DFT results

r²SCAN+rVV10 predicts that RbAuBi2 (#10) has a shear modulus of 9 GPa and a tensile modulus of 23 GPa.
the study of doping limits (r²SCAN+rVV10, against HSE06's band edges) predicts that Cd3BeS4 (#121) has an n-type doping limit below the conduction band minimum of -0.29 eV, a p-type dopability limit above the valence band edge of 0.00 eV and a min(n-type doping limit below CBM, p-type doping limit above VBM) of -0.29 eV.
BEEF-vdW predicts that a nitrogen interstitial (N_i) in Ti6Ni7Ga16 (#225) (remark: in a cell of 29 atoms) has a binding energy of a single interstitial N atom of 2.53 eV and a volume occupied by a single inserted N atom of -4.3 Å3.
When MgO (Fm-3m) is measured, the ionisation energy is 6.7 eV (MIES) and the electron affinity is 1 eV. band alignment in G0W0 (on r²SCAN's bands) predicts that the (110) CsCl-type MgO surface has a G0W0 ionization potential of the most stable surface of 5.85 eV and an electron affinity from one-shot GW of 0.27 eV.
r2SCAN meta-GGA gives spinel ZnIn2O4 (#227) a D_calc of 6.71 g/cm^3, an energy above the lowest-energy combination of other phases of 33 meV/atom and a cohesive energy (E_coh) of 4.28 eV per atom.
r2SCAN meta-GGA gives Zr2RuGa3 (#194) a total magnetic moment per atom of 0.1 μB per atom.
r²SCAN+rVV10, against HSE06's band edges gives interstitial S in W(N3)6 (P-3) an E_C − E_D of 0.86 eV and a trap depth of the deepest defect level, relative to the nearest band edge of 0.86 eV.
r²SCAN+rVV10 predicts that hexagonal BaFeO3 has a shear modulus of 83 GPa and a tensile modulus of 210 GPa.
r2SCAN meta-GGA gives Y3Mg (#194) a shear modulus of 26 GPa and a tensile modulus of 64 GPa.
GW (G0W0@r²SCAN) predicts that In3AsSe3 (Cm) (start: r²SCAN) has a computed E_gap of 1.1 eV.
rev-vdW-DF2 predicts that chalcopyrite CdSiAs2 has a total magnetic moment per atom of 0.0 μB per atom.
r²SCAN+rVV10 predicts that ZrNbN2 (P4/mmm) has a total magnetic moment per atom of 0.0 μB per atom.
r2SCAN meta-GGA gives Y3Te2 (#166) a shear modulus of 30 GPa and a tensile modulus of 76 GPa.
r2SCAN meta-GGA predicts that the (221) YNi4Ge2 surface (#136) (nonmagnetic calculation) has a surface formation energy of 1.6 J m-2.
HSE06 hybrid DFT gives Ba3Ge2B6O16 (#2) a computed smallest valence-to-conduction band separation at the same k-point of 6.40 eV.
HSE06 hybrid DFT gives LiBeP (#129) a computed E_gap of 1.8 eV.
r²SCAN+D4 predicts that TaMoSe2S2 (#187) has an enthalpy of formation of -1.0 eV per atom.
r2SCAN meta-GGA gives RbPbAsO4 (P21/m) a mean atomic volume of 19 Å^3/atom.
DFT (PBEsol) predicts that the (021) surface of Zn16Se15Br (Cm) has a surface formation energy of 0.3 J m-2.
r2SCAN meta-GGA gives dilute-limit Ru incorporation in Ta5N6 (#193) a solution energy of Ru of 0.72 eV, a ΔH_sol(Ru) at saturation of 0.72 eV and a change in crystal volume on incorporating a single ruthenium impurity of -0.7 Å3.
When Cd2P2Se6 (rhombohedral, R-3) is measured, the density is 5.03 g/cm³ (experimental). r²SCAN+rVV10 gives Cd2P2Se6 (#12) a D_calc of 5.01 g/cm^3, an energy above the lowest-energy combination of other phases of -86 meV/atom and a cohesive energy (E_coh) of 3.01 eV per atom.
RPBE gives the (10-10) Yb3Ge5 surface (#189) (remark: on the YbGe side of (10−10), next to Ge and Yb) a DFT-RPBE N2 dissociation barrier relative to the adsorbed molecule of 1.89 eV, a DFT-RPBE energy of side-by-side N2 dissociation products of 0.03 eV and a transition-state energy E_TS for dissociative adsorption of N2 with the RPBE functional of 1.695 eV.
r²SCAN+rVV10 predicts that a neutral missing mercury atom (VHg) in MgHg2Te3 (#9) (Hg-rich limit) has a defect formation energy of 1.7 eV.
HSE06 hybrid DFT gives bismutocolumbite (BiNbO4) a HSE06 minimum same-k energy spacing from the lowest conduction band to the next near the conduction band minimum (up to 5 eV) of 0.07 eV.
r2SCAN meta-GGA gives the (010) CrSn7O16 surface (#71) a surface formation energy of 1.2 J m-2.
r2SCAN meta-GGA gives Cs3Tl2I7 (#139) a total magnetic moment per atom of 0.0 μB per atom.
r2SCAN meta-GGA gives the (100) Co8Ir surface (#139) a surface formation energy of 2.5 J m-2.
HSE06 hybrid DFT predicts that Gd15YCu16O48 (#146) has a computed E_gap of 2.0 eV.
r2SCAN meta-GGA predicts that LiNi3Ga4 (#166) has a shear modulus of 47 GPa and a tensile modulus of 128 GPa.
r2SCAN meta-GGA gives Sc3MgPt2 (#164) a bulk modulus K of 105 GPa.
r2SCAN meta-GGA gives Hf5Ge3B (#193) a bulk modulus K of 148 GPa.
r2SCAN meta-GGA predicts that hexagonal WSi2 (#180) has a total magnetic moment per atom of 0.0 μB per atom.